Calculated properties

GW (G0W0@r2SCAN) gives BaAg2GeS4 [I-42m] a computed band gap of 2.0 eV. Experimentally, it has a band gap of 2.02 eV (tetragonal).
r2SCAN with HSE06 band edges predicts that an antimony substitutional on tin (Sb_Sn) in SnGe3O8 [Immm] (in the growth limit that most favours this defect) (remark: further charges may be stable) has a formation energy with Fermi level in mid gap of -1.08 eV.
r2SCAN with spin–orbit coupling gives Tl2InVF6 [P-1] an orbital moments (spins along [0.32 −0.45 1], V) of -0.041 μB and an orbital moments (spins along [−0.75 1 0.24], V) of -0.038 μB.
r2SCAN with HSE06 band edges predicts that Ba on La's site in BaLa2O4 [Fd-3m] (in the growth that favours it most) (remark: further charges may be stable) has a formation energy with Fermi level at valence band top (charge 0) of 1.36 eV and a formation energy with Fermi level at valence band top (charge -1) of 2.19 eV.